Task: estimate the GGA-PBE result for a neutral Zr vacancy in a sheet of HfZr2S6 (27-atom cell) (remark: doubtful).
Answer: ionization energy 6.5 eV

Q: What does GGA-PBEsol give for the (11-20) facet of ordered GaP0.5Sb0.5 in P3m1 (t_film = 4.1 Å)?
A: The ionization energy is 5.4 eV.

Q: What does HSE03 give for the (101) surface of TlSe in I4/mcm (5.2 Å film) (remark: doubtful: the cells may differ in a second way, such as a distortion that only some of them made, so their differences needn't come from the stated change)?
A: The ionization energy is 5.3 eV.

Q: What does HSE03 give for the (11-20) surface of SiC in P-6m2 (10.8 Å film)?
A: The ionization energy is 5.4 eV.
Experimentally, SiC (cubic, F-43m) has an ionisation energy of 7 eV (photoemission threshold).

Task: estimate the r2SCAN+rVV10 result for a two-dimensional crystal of arsenic selenide (As2Se3) in R-3m (1L).
Answer: ionization energy 5.5 eV

Task: estimate the PBE+rVV10L result for the (001) facet of silicon-III (hydrogen-terminated film, 13.3 Å thick).
Answer: ionization energy 4.3 eV

Task: estimate the GGA-PBEsol result for the (11-20) surface of KAsF6 in R-3 (7.4 Å film).
Answer: ionization energy 9.6 eV

Q: What does PBE+D4 give for a two-dimensional crystal of Bi3SbTe6?
A: The ionization energy is 5.3 eV.